compound & symmetry & system & method & remark & result \\
\hline
gaseous Pd(PF3)2 & - & name: bis(trifluorophosphine)palladium & ωB97M-V//ωB97X-D3(BJ) & - & weight of P-centered 3p orbitals in the relaxed anion's excess-electron orbital 48 %; weight of Pd-centered 5s orbitals in the relaxed anion's excess-electron orbital 10 %; weight of F-centered 2p orbitals in the relaxed anion's excess-electron orbital 8 %; fraction of the relaxed anion's excess-electron orbital outside the occupied free-atom shells 30 %; root-mean-square (RMS) radius of the orbital occupied by the extra electron in the geometry-optimized anion 2.5 Å \\
single Cl atom adsorbed on free-standing puckered GeS monolayer & - & - & rev-vdW-DF2 & its spin or shape changed in this method; such values missed their lab check & (+/-) defect level above the top of the valence band 0.52 eV; (+/-) defect level below the bottom of the conduction band 1.13 eV; (+1/-1) charge transition level relative to the vacuum level -4.63 eV \\
surface reaction CH₂C_ads → CH₂_ads + C_ads at the Hf/N-terminated (100) surface of HfN & - & - & r2SCAN+rVV10//rev-vdW-DF2 & not checked against measurements; the program warned about an electronic state & reaction energy at infinite separation of the adsorbed species 0.47 eV \\
monoclinic HfO2 & P21/c & interstitial N next to interstitial N, charge 0, atom: N with 1 N at 1.14 Å and 3 Hf at 2.26 to 2.88 Å, part of the defect & PBEsol ΔSCF on r2SCAN geometries & such values missed their lab check & N 1s core-level shift with respect to N_O in the -1 charge state 5.01 eV \\
the gas-phase ligand exchange Rh(CH2CHCH2)3 + BCl3 → Rh(CH2CHCH2)2Cl + BCl2CH2CHCH2 & - & - & ωB97X-D3(BJ) & - & entropy of reaction at 298 K and 1 bar 53.6 J/(mol K); ZPE correction to ΔH_rxn -2.7 kJ/mol \\
RuAl & Pm-3m & Ta on Al's site, rich limits set by the pure elements or spontaneous vacancies, ignoring other compounds & optB86b-vdW on r2SCAN geometries & not checked against measurements & Ta impurity formation energy in the Ru-rich limit, referenced to bulk Ta -1.71 eV; Ta impurity formation energy in the Al-rich limit, referenced to bulk Ta -0.45 eV \\
tetragonal PbTiO₃(001) film (space group P4mm) between two short-circuited SrO-terminated SrRuO₃(001) electrodes & - & 13 cation planes thick, ending in TiO2, cubic perovskite SrRuO3 strained to fit the film, abrupt single-domain model, polarity named as it started, planes counted from the interface that the polarization points away from & r2SCAN+rVV10 & not checked against measurements; the film lost most of its polarization as it relaxed & mean net Bader charge on the cations of cation layer 7 2.33 e; mean net Bader charge on the cations of cation layer 8 1.44 e; mean net Bader charge on the cations of cation layer 9 2.33 e; mean net Bader charge on the cations of cation layer 10 1.44 e; mean net Bader charge on the cations of cation layer 11 2.33 e; mean net Bader charge on the cations of cation layer 12 1.44 e \\
subsurface interstitial O under the Al(111) surface & - & 2.0 O atoms/nm², most stable site 2.15 to 4.3 Å deep & rev-vdW-DF2 & - & O local vibrational mode (LVM) frequency, lowest of three, host frozen 419 cm-1; second lowest of the three O normal-mode frequencies in a rigid host 423 cm-1; largest of the three oxygen vibration frequencies in the rigid-lattice approximation 426 cm-1 \\